Computed values

At the r²SCAN level, a Si dangling bond (backed by three Si, a centre of the Pb family) with added Br near the interface of Si(001) surface covered with Si4O5N2 (d_int = 0.9 Å (in Si, from interface #1)) (remark: one site in one model; the site was built around H, so may be tight; a lower structure may be missing; not checked against measurements) shows a defect passivation energy with chemical potentials set by Br2 molecules (Fermi energy at Si midgap, negative if exothermic) of 0.08 eV and a passivation energy with HBr, releasing 1/2 H2 (negative if exothermic, Fermi level at Si midgap) of 0.62 eV.
At the B3LYP-D4/C-PCM with 12 explicit outer waters level, aqueous [Ti(C2H3O2)2(OH)3]⁻ (octahedral, singlet, ligand bound by 3 carboxyl O; ligand, in any protonation state: acetate) shows a dav(Ti–O_carboxyl) of 2.191 Å, a mean Ti–OH bond distance of 1.828 Å, a number of hydrogen bonds donated to outer-sphere water molecules of 2 and a total number of HBs accepted from the outer solvating waters of 8.
According to ωB97X-D3(BJ), gaseous MnCp(CO)(SMe2)⁺ (sextet, cation of: carbonyl(cyclopentadienyl)(dimethyl sulfide)manganese) (remark: a ground state's spin is unsure) has a Hirshfeld fragment spin population ρ_spin of the carbonyl ligand of 0.08 and a Hirshfeld spin population on the dimethyl sulfide ligand of 0.10.
At the DD-RSH-CAM level, Sb on Cd's site in zinc-blende CdTe (space group F-43m) (remark: a charge may not be stable; a lower state may be missing; a further charge may be stable) shows a maximum stable charge state, q_max of 2 e.
At the ωB97M-V on a saddle from the learned potential OrbMol-v2 level, the metathesis reaction HfI4 + Al(C2H5)3 → Hf(C2H5)I3 + Al(C2H5)2I in the gas phase (remark: not checked against measurements; DFT didn't confirm this saddle) shows a saddle-point electronic energy relative to the reactant asymptote on the singlet PES (step 2 of 2) of -54.6 kJ mol⁻¹.
At the r²SCAN level, a complex of S at the O position and Ca at the Hf position in baddeleyite-type HfO2 (charge state +4, 3-fold coordinated O site, C1 symmetry) (remark: the structure may be metastable in r2SCAN) shows an average distance between the defect S atom and 3 neighboring O atoms of 1.562 Å and a net spin magnetic moment of 0 Bohr magnetons.
According to transition-state theory with Eckart tunneling on r²SCAN-D4//ωB97X-D3(BJ), the metathesis reaction SiH2I2 + In(CH3)3 → SiHI2CH3 + InH(CH3)2 in the gas phase (remark: not checked against measurements; part of the path wasn't followed, so the barrier may be higher) has a log₁₀ of the rate coefficient in cm³ molecule⁻¹ s⁻¹ at 100 °C in the high-pressure limit of -25.8, a log₁₀ of the rate coefficient in cm³ molecule⁻¹ s⁻¹ at 200 °C in the high-pressure limit of -23.7, a log₁₀ of the rate coefficient in cm³ molecule⁻¹ s⁻¹ at 300 °C in the high-pressure limit of -22.3 and a log₁₀ of the rate coefficient in cm³ molecule⁻¹ s⁻¹ at 400 °C in the high-pressure limit of -21.4.
According to r²SCAN+rVV10, hydroxylated α-Al2O3(1-102), with 4.1 terminal OH and 4.1 bridging OH per nm², after adsorbing 0.8 HCl per nm² (simulation cell with a 1.22 nm² cross-section parallel to the surface) (remark: from a provisional projection; the starting surface has a lower form) has an average ICOHP of the Cl-Al bonds for added Cl coordinated to 1 Al of -5.49 eV and an ICOBI bond index of the Cl–Al bonds, averaged over added Cl with Al coordination number 1 of 0.59.